Computed values

According to r2SCAN+rVV10, C4H7N8NaO3 (space group P-1) has an electron density of states mass of 5.2 m_e, an effective density of conduction states at 300 K of 3e+20 per cm³, a distance to the next conduction band of 0.09 eV, a hole mass of 9.6 m_e, a hole density of states mass of 7.8 m_e and an effective density of valence states at 300 K of 5.5e+20 per cm³.

According to r2SCAN, RbAlTi₃O₈ (space group Cm, monoclinic) has an electron density of states mass of 5.5 m_e, an effective density of conduction states at 300 K of 3.2e+20 per cm³, a distance to the next conduction band of 0.06 eV, a hole mass of 2.1 m_e, a hole density of states mass of 3.1 m_e and an effective density of valence states at 300 K of 1.3e+20 per cm³.

At the r2SCAN+rVV10 level, RbK2Mg2Cl7 (space group I4/mmm) shows an electron density of states mass of 0.44 m_e, an effective density of conduction states at 300 K of 7.4e+18 per cm³, a distance to the next conduction band of 0.50 eV, a hole mass of 3.7 m_e, a hole density of states mass of 5.1 m_e and an effective density of valence states at 300 K of 2.9e+20 per cm³.

At the r2SCAN level, CsAgPtF6 (space group P312) shows an electron density of states mass of 9.8 m_e, an effective density of conduction states at 300 K of 7.7e+20 per cm³, a distance to the next conduction band of 0.04 eV, a hole density of states mass of 44 m_e, an effective density of valence states at 300 K of 7.4e+21 per cm³ and a distance to the next valence band of 0.00 eV.

According to r2SCAN+U+rVV10, Ni(H₂PO₄)₂·2H₂O (space group P2₁/c, monoclinic) has an electron density of states mass of 19 m_e, an effective density of conduction states at 300 K of 2.1e+21 per cm³, a distance to the next conduction band of its spin of 0.08 eV, a hole mass of 4.2 m_e, a hole mass within layers of 3.1 m_e and a hole density of states mass of 5.7 m_e.

At the r2SCAN level, CsBe2PH2 (space group Cmcm) shows an electron density of states mass of 0.54 m_e, an effective density of conduction states at 300 K of 9.9e+18 per cm³, a distance to the next conduction band of 0.82 eV, a hole mass of 1.5 m_e, a hole density of states mass of 2.7 m_e and an effective density of valence states at 300 K of 1.1e+20 per cm³.

At the r2SCAN+rVV10 level, TlCrHfSe4 (space group P2/m) shows an electron density of states mass of 0.87 m_e, an effective density of conduction states at 300 K of 2e+19 per cm³, a distance to the next conduction band of its spin of 0.08 eV, a hole mass of 0.50 m_e, a hole density of states mass of 0.93 m_e and an effective density of valence states at 300 K of 2.3e+19 per cm³.

At the r2SCAN+U level, KFeF₄ (space group Pnma, orthorhombic) shows an electron density of states mass of 42 m_e, an effective density of conduction states at 300 K of 6.9e+21 per cm³, a distance to the next conduction band of its spin of 0.00 eV, a hole mass of 5.4 m_e, a hole density of states mass of 7.1 m_e and an effective density of valence states at 300 K of 4.8e+20 per cm³.

At the r2SCAN+rVV10 level, FrEuPS4 (space group P21/m) shows an electron density of states mass of 0.61 m_e, an effective density of conduction states at 300 K of 1.2e+19 per cm³, a distance to the next conduction band of its spin of 0.38 eV, a distance to the conduction bottom of the other spin of 0.00 eV, a hole density of states mass of 18 m_e and an effective density of valence states at 300 K of 1.9e+21 per cm³.

At the r2SCAN+U+rVV10 level, KAgCoBr₄ (space group I4̄, tetragonal) shows an electron density of states mass of 19 m_e, an effective density of conduction states at 300 K of 2.1e+21 per cm³, a distance to the next conduction band of its spin of 0.00 eV, a distance to the conduction bottom of the other spin of 0.80 eV, a hole mass of 2.8 m_e and a hole density of states mass of 2.0 m_e.

At the r2SCAN level, PrP₃O₉ (space group C222₁, orthorhombic) shows an electron density of states mass of 0.64 m_e, an effective density of conduction states at 300 K of 1.3e+19 per cm³, a distance to the next conduction band of 0.32 eV, a hole mass of 3.6 m_e, a hole density of states mass of 8.8 m_e and an effective density of valence states at 300 K of 6.6e+20 per cm³.

According to r2SCAN, RbBa₂NpO₅ (space group Immm, orthorhombic) has an electron density of states mass of 24 m_e, an effective density of conduction states at 300 K of 3e+21 per cm³, a distance to the next conduction band of its spin of 0.00 eV, a hole mass of 43 m_e, a hole density of states mass of 12 m_e and an effective density of valence states at 300 K of 1e+21 per cm³.

At the r2SCAN level, AgCuP2S6 (space group C2/c) shows an electron density of states mass of 3.5 m_e, an effective density of conduction states at 300 K of 1.6e+20 per cm³, a distance to the next conduction band of 0.00 eV, a hole mass of 2.2 m_e, a hole density of states mass of 4.6 m_e and an effective density of valence states at 300 K of 2.5e+20 per cm³.

According to r2SCAN, RbCO2N4 (space group C2/c) has an electron density of states mass of 11 m_e, an effective density of conduction states at 300 K of 9e+20 per cm³, a distance to the next conduction band of 0.08 eV, a hole mass of 21 m_e, a hole density of states mass of 21 m_e and an effective density of valence states at 300 K of 2.4e+21 per cm³.

According to r2SCAN, Mg2InSbO6 (space group R3) has an electron density of states mass of 0.33 m_e, an effective density of conduction states at 300 K of 4.8e+18 per cm³, a distance to the next conduction band of 3.86 eV, a hole mass of 4.0 m_e, a hole density of states mass of 13 m_e and an effective density of valence states at 300 K of 1.2e+21 per cm³.

At the r2SCAN+rVV10 level, RbGeBr₃ (space group Pna2₁, orthorhombic) shows an electron density of states mass of 0.94 m_e, an effective density of conduction states at 300 K of 2.3e+19 per cm³, a distance to the next conduction band of 0.00 eV, a hole mass of 0.35 m_e, a hole density of states mass of 0.33 m_e and an effective density of valence states at 300 K of 4.8e+18 per cm³.

According to r2SCAN, Ca₂GeAs₂ (space group P2₁/c, monoclinic) has an electron density of states mass of 1.1 m_e, an effective density of conduction states at 300 K of 2.7e+19 per cm³, a distance to the next conduction band of 0.27 eV, a hole mass of 1.7 m_e, a hole density of states mass of 3.1 m_e and an effective density of valence states at 300 K of 1.4e+20 per cm³.

At the r2SCAN level, CaMg2AsN (space group P4/mmm) shows an electron density of states mass of 0.098 m_e, an effective density of conduction states at 300 K of 7.7e+17 per cm³, a distance to the next conduction band of 0.58 eV, a hole mass of 0.35 m_e, a hole density of states mass of 0.78 m_e and an effective density of valence states at 300 K of 1.7e+19 per cm³.

According to r2SCAN, Ca3Cu2O5 (space group Immm) has an electron density of states mass of 7.8 m_e, an effective density of conduction states at 300 K of 5.4e+20 per cm³, a distance to the next conduction band of its spin of 0.87 eV, a hole mass of 1.1 m_e, a hole density of states mass of 5.8 m_e and an effective density of valence states at 300 K of 3.5e+20 per cm³.

According to r2SCAN+rVV10, YInS₂ (space group R3m, rhombohedral) has an electron density of states mass of 1.5 m_e, an effective density of conduction states at 300 K of 4.6e+19 per cm³, a distance to the next conduction band of 0.59 eV, a hole mass of 0.35 m_e, a hole density of states mass of 0.40 m_e and an effective density of valence states at 300 K of 6.3e+18 per cm³.

At the r2SCAN+rVV10 level, HgZnTe₂ (space group Pna2₁, orthorhombic) shows an electron density of states mass of 0.058 m_e, an effective density of conduction states at 300 K of 3.5e+17 per cm³, a distance to the next conduction band of 0.54 eV, a hole mass of 0.70 m_e, a hole density of states mass of 1.1 m_e and an effective density of valence states at 300 K of 2.8e+19 per cm³.

According to r2SCAN+rVV10, K₂SrNpTe₄ (space group P2/m, monoclinic) has an electron density of states mass of 7.0 m_e, an effective density of conduction states at 300 K of 4.6e+20 per cm³, a distance to the next conduction band of its spin of 0.00 eV, a hole mass of 1.1 m_e, a hole density of states mass of 1.9 m_e and an effective density of valence states at 300 K of 6.4e+19 per cm³.

According to r2SCAN+rVV10, CsSbH2Br8 (space group P-1) has an electron density of states mass of 6.3 m_e, an effective density of conduction states at 300 K of 3.9e+20 per cm³, a distance to the next conduction band of 3.12 eV, a hole mass of 2.2 m_e, a hole density of states mass of 5.1 m_e and an effective density of valence states at 300 K of 2.9e+20 per cm³.

According to r2SCAN+rVV10, CsGdPo₂ (space group R3̄m, rhombohedral) has an electron density of states mass of 0.99 m_e, an effective density of conduction states at 300 K of 2.5e+19 per cm³, a distance to the next conduction band of its spin of 0.16 eV, a hole mass of 0.54 m_e, a hole density of states mass of 0.98 m_e and an effective density of valence states at 300 K of 2.4e+19 per cm³.